Calculated properties

* gas-phase dissociation SnMe3(dmae)⁺ → SnMe3 + dmae⁺ (rearranged), dmae: 2-dimethylaminoethoxo: ωB97M-V//ωB97X-D3(BJ) (remark: not checked against measurements) energy change on dissociation at 0 K 1.27 eV
* Si(100)-2×1:H, with a single H on every dimer atom, B2H6 adsorbed, 1.18 nm² periodic slab model: r2SCAN+rVV10 (remark: not checked against measurements) molecular adsorption energy, E(surface + molecule) − E(surface) − E(molecule) -0.18 eV
* isolated slab with 5 metal-atom layers built from bulk P42/nmc HfO₂ in the (101) orientation, H₂O adsorbed on both surfaces at 4 per 45 Å² each, indexed to lattice parameters 3.6, 3.6 and 5.2 Å: r2SCAN+rVV10 (remark: this method missed its lab check; it may have no barrier to the lower form; only metastable) surface energy (mean of both faces, relative to the crystal and free H2O at 0 K) -0.3 J/m2, total-energy change on adsorption per H₂O added to the pristine slab (negative if stabilizing) -1.304 eV
* reaction YCl₂Br(g) + e⁻ → YCl₂⁻(g) + Br(g): CCSD(T)//ωB97X-D3(BJ) (remark: not checked against measurements) thermochemical threshold Eth(0 K) 3.00 eV
* PH₃/(2×1)-O/Mo(110) with half a monolayer of threefold-site O, coverage 0.89 × 10¹⁴ cm⁻², molecular state: r2SCAN+rVV10 (remark: not checked against measurements) Ead (negative values indicate attraction to the surface) -1.16 eV
* tetragonal (P42/nmc) ZrO2 with Sc on 6.25% of the cation sites and compensating vacancies on 1.56% of the O sites, clamped to the polar phase's (001) plane at -1% biaxial strain, in its own lowest orientation, one quasi-random Zr30Sc2O63 cell: r2SCAN+rVV10 effective coordination of Sc atoms 6.1, average bond length of Sc 2.136 angstrom, effective coordination of Zr atoms 6.7, average bond length of Zr 2.151 angstrom, effective coordination of O atoms 3.4, average bond length of O 2.151 angstrom
* one Pb atom on free-standing graphene with a four-atom hole (one C and its three neighbours) whose 6 rim atoms each carry one H: RPBE on r2SCAN+rVV10 geometries (remark: the same calculation in r2SCAN+rVV10 missed its lab check) Eb at the lowest-energy site, relative to the free atom (positive = bound) 0.74 eV, energy of the transition state for crossing the sheet, with the free atom as zero 0.78 eV, lowest-energy-site energy with respect to an adatom on the pristine monolayer -0.76 eV, saddle-point energy for permeation through the sheet, relative to an adatom on the pristine sheet 0.75 eV
* wurtzite AlN with Y replacing Al at the 180° domain wall on (213̄0), IDB* inversion boundary, one kink per 2½ unit cells, kink-migration step, biaxial strain of +2% ⊥ P, defect charge q = 0, one defect per 82 Å² of boundary: HSE06 on r2SCAN+rVV10 geometries (remark: not checked against measurements) activation energy for the domain wall to step through the defect (easier direction) 0.629 eV, activation energy for the domain wall to step through the defect (harder direction) 0.652 eV, overall migration barrier of the domain wall past the defect in the easier direction 0.979 eV, Ea for domain-wall motion past the defect (overall, hard direction) 1.047 eV, domain-wall motion barrier without the defect, for the same wall area 0.824 eV